DFT results

| crystal | symmetry | system | functional | result |
|---|---|---|---|---|
| Li2CaNH | #156 | gap: G0W0 | the Bethe-Salpeter equation (on r2SCAN's bands) | binding energy of the lowest singlet exciton by the Bethe-Salpeter equation 0.480 eV; separation of the first bright exciton from the lowest singlet 0.000 meV; total oscillator strength of the first bright exciton 0.95 per nm³; best-polarised oscillator strength of the first bright exciton 1.4 per nm³; height of the lowest singlet exciton above the lowest triplet 32.0 meV |
| CsGaO2 | #122 | - | the Bethe-Salpeter equation (on r2SCAN's bands) | binding energy of the lowest singlet exciton by the Bethe-Salpeter equation 0.476 eV; height of the lowest singlet exciton above the lowest triplet 182.1 meV |
| SbOBr | #62 | - | the Bethe-Salpeter equation (on r2SCAN's bands) | binding energy of the lowest singlet exciton by the Bethe-Salpeter equation 0.430 eV; height of the first bright exciton above the lowest singlet 0.000 meV; total oscillator strength of the first bright exciton 1.62 per nm³; best-polarised oscillator strength of the first bright exciton 4.9 per nm³; height of the lowest singlet exciton above the lowest triplet 433.1 meV |
| cubic CsPbF3 | - | - | the Bethe-Salpeter equation (on r2SCAN's bands) | binding energy of the lowest singlet exciton by the Bethe-Salpeter equation 0.419 eV; height of the first bright exciton above the lowest singlet 0.000 meV; total oscillator strength of the first bright exciton 2.44 per nm³; height of the lowest singlet exciton above the lowest triplet 174.9 meV |
| Li6Mg5In4Cl20 | #12 | - | the Bethe-Salpeter equation (on r2SCAN's bands) | binding energy of the lowest singlet exciton by the Bethe-Salpeter equation 0.735 eV; height of the first bright exciton above the lowest singlet 0.000 meV; separation of the lowest singlet from the first that isn't dark 0.000 meV; total oscillator strength of the first bright exciton 2.04 per nm³; best-polarised oscillator strength of the first bright exciton 6.1 per nm³; height of the lowest singlet exciton above the lowest triplet 743.9 meV |
| Cs3Na2H5 | #139 | - | the Bethe-Salpeter equation (on r2SCAN's bands) | binding energy of the lowest singlet exciton by the Bethe-Salpeter equation 0.783 eV; height of the first bright exciton above the lowest singlet 0.000 meV; separation of the lowest singlet from the first that isn't dark 0.000 meV; height of the lowest singlet exciton above the lowest triplet 353.1 meV |
| Zr2N2S | P-3m1 | gap: G0W0 | the Bethe-Salpeter equation (on r2SCAN's bands) | binding energy of the lowest singlet exciton by the Bethe-Salpeter equation 0.083 eV; separation of the lowest singlet from the first that isn't dark 83 meV |
| NH4VO3 | #57 | - | the Bethe-Salpeter equation (on r2SCAN's bands) | binding energy of the lowest singlet exciton by the Bethe-Salpeter equation 2.070 eV; height of the first bright exciton above the lowest singlet 0.000 meV; separation of the lowest singlet from the first that isn't dark 0.000 meV; total oscillator strength of the first bright exciton 0.11 per nm³; best-polarised oscillator strength of the first bright exciton 0.3 per nm³; height of the lowest singlet exciton above the lowest triplet 336.3 meV |